Simulation summary

crystal & space group & system & functional & result \\
\hline
CuAuSrSi$_2$ & I$\bar{4}$m2, no. 119 & - & MS0 & near-Fermi-level density of states (DOS, window half-width ≈ 0.2 eV) 0.297 states/eV per atom \\
Zr2VIn & P4/mmm & - & PBEsol & near-Fermi-level density of states (DOS, window half-width ≈ 0.2 eV) 1.177 states/eV per atom; mean carrier speed at the Fermi energy 2.571 10⁵ m/s; G$_{VRH}$ 36.69 GPa; modulus of elasticity (Hill average) 99.37 GPa; elastic stiffness c11 158.4 GPa; elastic stiffness c12 97.47 GPa \\
InAu$_2$Ta$_2$ & I4/mmm, no. 139 & at the lattice parameters of Ta$_2$Rh$_2$In & BEEF-vdW & near-Fermi-level density of states (DOS, window half-width ≈ 0.2 eV) 0.934 states/eV per atom \\
ZrMo3Ga2C2 & P3m1 & - & r²SCAN & near-Fermi-level density of states (DOS, window half-width ≈ 0.2 eV) 0.427 states/eV per atom \\
Ni$_2$PtMo & I$\bar{4}$m2, no. 119 & - & GAM & near-Fermi-level density of states (DOS, window half-width ≈ 0.2 eV) 0.834 states/eV per atom; mean carrier speed at the Fermi energy 2.738 10⁵ m/s \\
Co$_2$VTiSb$_2$ & P$\bar{4}$m2, no. 115 & - & TM & near-Fermi-level density of states (DOS, window half-width ≈ 0.2 eV) 0.639 states/eV per atom; spin polarisation in the vicinity of the Fermi level 85.92 %; largest local spin magnetic moment μ$_{spin}$ 1.119 μ_B \\
AlWS$_4$ & Cmmm, no. 65 & [100]–[001] shear strain: +5.4% & PBEsol & near-Fermi-level density of states (DOS, window half-width ≈ 0.2 eV) 0.610 states/eV per atom; strain energy per atom 11.48 meV per atom; τ$_{shear}$ 3.619 GPa \\
AlHf$_3$N$_2$ & Immm, no. 71 & - & optB88-vdW & near-Fermi-level density of states (DOS, window half-width ≈ 0.2 eV) 0.290 states/eV per atom \\